Computed values

- K6Fe2O5 [Cm]: PBEsol+U calculated largest eigenvalue gap in the neighborhood of the Fermi level 1.581 eV, calculated electronic gap between occupied and empty levels 1.581 eV
- rhombohedral Bi$_8$Pd$_3$Pt [R$\bar{3}$, #148]: PBEsol density of electronic states g(E) within roughly 0.4 eV on either side of the Fermi level 0.461 states/eV per atom
- orthorhombic CoFe$_4$ [Fmmm, #69]: optB88-vdW density of electronic states g(E) within roughly 0.2 eV on either side of the Fermi level 0.988 states/eV per atom, spin polarization near E$_F$ 7.80 %, maximum atom-resolved spin moment 2.402 Bohr magnetons
- tetragonal Nb$_5$Te$_4$ [I4/m, #87], point defect $\mathrm{Zn_{Nb}}$ (12-fold site), 1-in-25 replacement: PET-MAD-S 1.6 (machine-learned potential) substitution energy E$_{sub}$ 0.77 eV
- monoclinic Au$_{10}$CuPd [C2/m, #12]: PET-MAD-S 1.6 (machine-learned potential) ΔH$_f$ -0.03 eV per atom
- hexagonal PtSiZr [P6$_3$mc, #186], point defect $\mathrm{v_{Si}}^{×}$, supercell size: 36 atoms, reference: pure elements: PBEsol E$_f$ 3.18 eV
- tetragonal CuPd$_5$Se$_8$ [I$\bar{4}$m2, #119], point defect $\mathrm{v_{Se}}^{×}$ (next to 4 Pd), supercell size: 28 atoms, reference: pure elements: r2SCAN E$_f$ 1.47 eV
- monoclinic In$_2$S$_3$Te$_2$ [C2/m, #12]: PET-MAD-S 1.6+D3(BJ) (machine-learned potential) V/N 27.7 Å³ per atom
- monoclinic Ti$_3$W$_5$ [C2/m, #12], point defect $\mathrm{v_{W}}^{×}$ (next to 2 Ti and 6 W), supercell size: 24 atoms, chemical potential limit: W-rich: HSE06 (remark: doubtful: it includes the strain energy of another functional's geometry) E$_f$ 3.90 eV
- rhombohedral AgAl$_3$Ni [R3m, #160], (11$\bar{2}$0) surface plane, film thickness 5.7 Å: PBEsol work function Φ 4.31 eV
- tetragonal CuHf$_4$Si [P4/mcc, #124], point defect $\mathrm{Y_{Hf}}$, 1-in-16 replacement: r2SCAN length of lattice vector a 6.595 Å, c 5.205 Å, average nearest-neighbor distance at the 15-coordinate dopant site 3.230 Å, volume change per atom 1.819 %
- Ru2B3 [P63/mmc], P substituting for B (6-fold site), 1 in 24: HSE06 substitution energy E$_{sub}$ 0.70 eV
- TiNbSb [P4/nmm]: r2SCAN+SOC ΔH$_f$ -0.36 eV per atom
- rhombohedral Al$_8$YZr$_3$ [R3m, #160], point defect $\mathrm{v_{Al}}^{×}$ (site 4 of 4), supercell of 36 atoms: r2SCAN density of electronic states g(E) within roughly 0.4 eV on either side of the Fermi level 0.482 states/eV per atom
- RuIr [P-3m1]: optB88-vdW (remark: doubtful: it includes the strain energy of another functional's geometry) ΔH$_f$ -0.01 eV per atom
- orthorhombic Cu$_2$O$_3$ [Cmmm, #65], point defect $\mathrm{v_{Cu}}^{×}$ (site 2 of 3), supercell of 30 atoms: r2SCAN density of electronic states g(E) within roughly 0.4 eV on either side of the Fermi level 0.372 states/eV per atom, spin polarization near E$_F$ -8.58 %, M$_{tot}$ per cell 9.07 Bohr magnetons, maximum atom-resolved spin moment 0.726 Bohr magnetons